Calculations on Al3InP4 in R3m, No. 160 ((10-10) in-plane biaxial strain of +1.5%) with DFT-HSE06 yield a calculated lowest direct bandgap of 2.463 eV.
With DFT-PBEsol, we obtain for cubic CaF2 ((001) in-plane biaxial strain of +1.2%) a calculated lowest direct bandgap of 7.306 eV. In experiments on unstrained CaF2 (fluorite, Fm-3m), the smallest direct gap is 11.7 eV (single crystal, Γ15-Γ1 interband transition, above exciton peak, reflection spectra).
Calculations on LiAlH4 in I41/a with DFT-PBE yield a calculated lowest direct bandgap of 3.992 eV.
With GW (G0W0 from LDA), we obtain for Mg2AsCl in P3m1, No. 156 ((0001) in-plane biaxial strain of -2.4%) a calculated lowest direct bandgap of 1.736 eV.